Simulation summary

We ran PBE on YVCo<sub>3</sub>C (P6/mmm) and found that its total magnetic moment per atom is 0.00 μ_B/atom.
We ran PBE on KNaNiF<sub>4</sub> (Fmm2) and found that its total magnetic moment per atom is 0.00 μ_B/atom.
When Ca<sub>6</sub>MnN<sub>5</sub> (P6<sub>3</sub>/mcm) (spins ferromagnetic) is calculated with PBE+U, the total magnetic moment per atom is 0.17 μ_B/atom.
When SrMnSi<sub>2</sub> (I4/mmm) is calculated with SCAN, the total magnetic moment per atom is 0.64 μ_B/atom.
When CoZn (P-6m2) is calculated with WC, the total magnetic moment per atom is 0.62 μ_B/atom.
We ran WC on Co3CdN (Pm-3m) and found that its total magnetic moment per atom is 0.60 μ_B/atom.
We ran PBEsol on TaMnB4 (P63mc) (spins ferromagnetic) and found that its total magnetic moment per atom is 0.21 μ_B/atom.
When PbCaFe<sub>2</sub>O<sub>6</sub> (P4/mmm) is calculated with PBE, the total magnetic moment per atom is 0.72 μ_B/atom.